A surface N atom (bonded to 3 Si, and to Hf of the adsorbate; 1.5 Å below the adsorbate-free surface's top heavy atom) beside intact adsorbed HfF4 on a-Si$_3$N$_4$ with 4.3 NH$_2$ sites and 4.3 NH sites per nm² of surface (surface coverage 0.86 nm⁻²) was studied in PBEsol ΔSCF on r2SCAN+rVV10 geometries (remark: its lab check passed, but had no case like this; one small patch, and a learned potential made the glass; the surface is metastable, as it has a lower form), where its core-level N 1s binding energy (from the vacuum level of the adsorbate-free surface, calibrated to one measured line) equals 401.97 eV and its core-level N 1s binding-energy shift (relative to the substrate's own line) equals 0.80 eV.

Within PBEsol ΔSCF on r2SCAN+rVV10 geometries, an N atom (in C10H29N4Ta; bonded to H, 2 C and Ta; donating an H bond to O; one of 2 alike) of reacted Ta(NtBu)(NMe2)3 (turned into C10H29N4Ta (with H2 from the slab, on O)) on hydroxylated α-cristobalite SiO$_2$(101) (single silanols, 4.9 OH/nm²) (surface coverage 0.61 nm⁻²) (remark: its lab check passed, but had no case like this; other products may be lower) is found to have a core-level N 1s binding energy (from the vacuum level of the adsorbate-free surface, calibrated to one measured line) of 405.53 eV.